Calculated properties

When a (110)-oriented surface of Ni₂PtRh in P4mm, No. 99 (slab thickness = 5.7 Å) is calculated with vdW-DF2 (remark: doubtful: it includes the strain energy of another functional's geometry), the surface energy is 1.63 J/m².
When a (010)-oriented surface of MoNb₁₁ in Cmmm, No. 65 (slab thickness = 20.8 Å) is calculated with GGA-PBEsol, the density of states within about 0.2 eV of the Fermi level is 1.331 states/eV per atom.
We ran LDA on Mn substituting for Mo in beta-MoGe2 in I4/mmm (1 in 9) and found that its density of states within about 0.4 eV of the Fermi level is 0.318 states/eV per atom, its spin polarisation near the Fermi level is 2.97 %, its net spin moment of the cell is 1.959 μB and its largest spin moment on one atom is 2.401 μB.
We ran r²SCAN on Br₆Cs₂Th in Fm3̄m, No. 225 (remark: doubtful) and found that its hole mass (harmonic mean over directions) is 1.626 m_e.
When a 2D sheet of RhS₃Sb in P2₁/m, No. 11 (1-layer-thick film) is calculated with PET-MAD-S 1.6+D3(BJ) (machine-learned potential), the energy of formation is -0.46 eV per atom.
When the (11-20) surface of MgPb3SnS5 in R3m (8.1 Å film) is calculated with TASK (remark: doubtful: the cells may differ in a second way, such as a distortion that only some of them made, so their differences needn't come from the stated change), the ionization potential is 4.68 eV.
We ran MS-B86bl on a neutral vacant selenium site (site 5 of 8) in Se₈SnTaTi₂ in P3m1, No. 156 (36-atom cell, chemical potentials of the pure elements) (remark: doubtful: it includes the strain energy of another functional's geometry) and found that its defect formation energy is 2.06 eV.
We ran HSE06 on a (112̄0)-oriented surface of LaSeF (lanthanum fluoride selenide) in P6₃/mmc, No. 194 (slab thickness = 4.2 Å) and found that its electron affinity is 3.71 eV.
We ran BLYP on a neutral Sb vacancy (site 2 of 2) in Sn2Sb2Te5 in Cm (36-atom cell, from the pure elements) (remark: doubtful: it includes the strain energy of another functional's geometry) and found that its defect formation energy is -0.16 eV.
We ran r²SCAN on germanium-site bismuth (site 1 of 3) in Ge₄Ni₂TiZr in P4mm, No. 99 (substitution level 1/16) and found that its substitution energy is 1.56 eV.
We ran OFR2 on Mo₃N₅Nb₂ in P6̄m2, No. 187 and found that its density of states within about 0.4 eV of the Fermi level is 0.451 states/eV per atom.
In experiments on undoped Ag2CdGeS4 (orthorhombic), the band gap is 2.32 eV. When a neutral Cd vacancy in Ag2CdGeS4 in I-42m (32-atom cell) is calculated with HSE06, the computed widest gap near the Fermi level is 1.600 eV and the computed gap between filled and empty levels is 0.000 eV.
When Sr2IrCoSi2 in P-4m2 is calculated with r²SCAN, the lattice constant a is 3.991 Å and the lattice constant c is 9.044 Å.
When a (100)-oriented surface of FeGe₂Nb in P4/nmm, No. 129 (slab thickness = 7.2 Å) is calculated with v2-sregTM, the work function is 4.47 eV.
When a (001)-oriented surface of BeP₂ (beryllium diphosphide) in P2₁/c, No. 14 (slab thickness = 3.4 Å) is calculated with GGA-PBEsol, the electron affinity is 4.59 eV.
When titanium-site zirconium (12-fold site) in B₂Ti₃ in P4/mbm, No. 127 (substitution level 1/18) is calculated with MS1, the density of states within about 0.4 eV of the Fermi level is 0.892 states/eV per atom.
When a (110)-oriented surface of CoHfNiZr in Amm2, No. 38 (slab thickness = 6.3 Å) is calculated with r²SCAN, the mean distance to the nearest neighbour is 2.522 Å, the distance between the film's outermost nuclei is 4.924 Å and the shortest distance between two atoms is 2.415 Å.
We ran HSE12 on a (001)-oriented surface of CaLiSb in Pnma, No. 62 (slab thickness = 4.1 Å) and found that its computed band gap is 1.88 eV.
When Sc3MoO6 in R-3 is calculated with DD-RSH-CAM, the computed widest gap near the Fermi level is 3.864 eV, the computed gap between filled and empty levels is 3.864 eV and the largest spin moment on one atom is 1.982 μB.
We ran GAM on indium-site gallium (site 4 of 4) in AlAsIn₄Sb₄ in P1, No. 1 (substitution level 1/12) (remark: doubtful: it includes the strain energy of another functional's geometry) and found that its substitution energy is -0.24 eV.
We ran LDA on a neutral vacant nitrogen site (1-fold site) in N₂PbS₂ in P2₁2₁2₁, No. 19 (supercell of 40 atoms) and found that its net spin moment of the cell is 1 μB and its largest spin moment on one atom is 0.408 μB.
When silicon-site aluminum in Co₂GePt₂Si in P4mm, No. 99 (substitution level 1/4) is calculated with r²SCAN, the substitution energy is -0.02 eV.
When WRu2Al in Fm-3m is calculated with GGA-PBEsol, the density of states within about 0.2 eV of the Fermi level is 1.148 states/eV per atom, the mean Fermi velocity is 2.444 10⁵ m/s, the shear modulus (Hill average) is 57.16 GPa, the Young's modulus (Hill average) is 160.5 GPa, the elastic constant C11 is 299.5 GPa and the elastic constant C12 is 269.7 GPa.
When silicon-site antimony in langasite-type Ba₃Ga₃NbO₁₄Si₂ (substitution level 1/4) is calculated with r²SCAN, the net spin moment of the cell is 1 μB and the largest spin moment on one atom is 0.261 μB.
When cobalt-site palladium in AlCo₂Si₂ in P3̄m1, No. 164 (substitution level 1/12) is calculated with OFR2, the density of states within about 0.4 eV of the Fermi level is 0.289 states/eV per atom.
When In4Ga3AlSe8 in P-42m is calculated with MN15-L, the density of states within about 0.4 eV of the Fermi level is 0.122 states/eV per atom.
When Cs₂Se₄TlV in I4̄2m, No. 121 is calculated with HSE06, the computed smallest direct gap is 2.581 eV.
When cobalt-site zinc in Co₂In₃ in P3̄m1, No. 164 (substitution level 1/12) is calculated with r²SCAN (remark: doubtful: the cells may differ in a second way, such as a distortion that only some of them made, so their differences needn't come from the stated change), the density of states within about 0.4 eV of the Fermi level is 0.474 states/eV per atom, the spin polarisation near the Fermi level is -42.82 %, the net spin moment of the cell is 11.52 μB and the largest spin moment on one atom is 1.667 μB.
We ran rVV10 on UNi3Pt2 in Imm2 and found that its density of states within about 0.4 eV of the Fermi level is 1.654 states/eV per atom and its energy of mixing from UPt5 and UNi5 in the F-43m structure is 12.73 meV/atom.
We ran HSE06+D3(BJ) on a neutral vacant hafnium site (next to 6 S) in Hf₂NbS₃Te₃ in P3m1, No. 156 (supercell of 36 atoms) and found that its density of states within about 0.4 eV of the Fermi level is 0.484 states/eV per atom.
When a thin (100)-oriented layer of InScSr (roughly 7 angstroms thick, using the ordered phase's crystallographic axes) is calculated with HSEsol, the work function is 3.44 eV.
We ran r²SCAN+D4 on a neutral vacant arsenic site (site 1 of 3) in As₅In₆P in R3, No. 146 (24-atom cell, chemical potentials of the pure elements) and found that its defect formation energy is 2.91 eV.